First-principles data

Calculations on Y3LiTe4 (I4/mmm, tetragonal) with r2SCAN+rVV10 yield a contrast of the reflectance between polarisations at 633 nm of 0 points, a mean ε2 of the transitions between bands from 800 to 2500 nm of 5.2, a mean absorption of a small sphere in water from 700 to 1350 nm of 22.4 μm² per μm³ and a mean absorption of a small sphere in water from 400 to 700 nm of 7.3 μm² per μm³. With r2SCAN, we obtain for Al2Ta (Pnma, orthorhombic) a formation energy of -0.32 eV per atom. With HSE06, we obtain for ordered In0.5Al0.5As (R3m, rhombohedral) a lattice thermal conductivity along a at 300 K by the Boltzmann equation in HSE06 of 28.70 W/(m K), a lattice thermal conductivity along b at 300 K by the Boltzmann equation in HSE06 of 28.70 W/(m K), a lattice thermal conductivity along c at 300 K by the Boltzmann equation in HSE06 of 21.70 W/(m K), a free path beyond which half of the heat is carried at 300 K by the Boltzmann equation in HSE06 of 177.6 nm, a mean lattice thermal conductivity with one isotope of each element at 300 K by the Boltzmann equation in HSE06 of 26.42 W/(m K) and a share of the heat-carrying phonons' scattering that is by four-phonon collisions at 300 K by the Boltzmann equation in HSE06 of 11.8 %. Calculations on Hg2GeSiP4 (I-4, tetragonal) with r2SCAN yield a volume of 21.8 Å³ per atom. With r2SCAN, we obtain for BeCd4Te5 (I-4, tetragonal) a lattice thermal conductivity along a at 300 K by the Boltzmann equation in r2SCAN of 4.05 W/(m K), a lattice thermal conductivity along b at 300 K by the Boltzmann equation in r2SCAN of 4.05 W/(m K), a lattice thermal conductivity along c at 300 K by the Boltzmann equation in r2SCAN of 3.53 W/(m K), a free path beyond which half of the heat is carried at 300 K by the Boltzmann equation in r2SCAN of 186.3 nm, a mean lattice thermal conductivity with one isotope of each element at 300 K by the Boltzmann equation in r2SCAN of 3.92 W/(m K) and a share of the heat-carrying phonons' scattering that is by four-phonon collisions at 300 K by the Boltzmann equation in r2SCAN of 16.7 %. With r2SCAN, we obtain for ordered W0.5Mo0.5Si2 (P4/mmm, tetragonal) a formation energy of -0.39 eV per atom. With rev-vdW-DF2, we obtain for MgCN2 (R-3m, rhombohedral) a volume of 11.0 Å³ per atom. Calculations on ZnCa2O3 (Cmc21, orthorhombic) with DD-RSH-CAM with spin-orbit coupling yield a computed band gap of 5.79 eV. Calculations on GeSiO4 (I-4) with Boltzmann equation in r2SCAN yield a share of the lattice thermal conductivity that is tunnelling between modes at 300 K by the Boltzmann equation in r2SCAN of 1.83 %, a ratio of the best direction's lattice thermal conductivity to the worst's at 300 K by the Boltzmann equation in r2SCAN of 1.47, a lattice thermal conductivity in its worst direction at 300 K by the Boltzmann equation in r2SCAN of 8.99 W/(m K), a mean width of the phonons, as a share of their frequency, in r2SCAN at 300 K of 1.7 % and a mean lattice thermal conductivity at 300 K by the Boltzmann equation in r2SCAN of 11.78 W/(m K). Calculations on Cu2La3Ge4 (P-62m, hexagonal) with r2SCAN yield a width of the hyperbolic range of photon energy of 0.00 eV, a chroma C* of 6, a lightness L* of 74, a redness a* of -1, a yellowness b* of 6 and a least plasma energy over polarisations of 2.35 eV. Calculations on Gd3CuO6 (P-1) with r2SCAN+U yield a density of 7.84 g/cm³ and an energy above competing phases of 27 meV/atom. With r2SCAN+rVV10, we obtain for Hf3Cs2Se6 (C2/m, monoclinic) a formation energy of -1.56 eV per atom.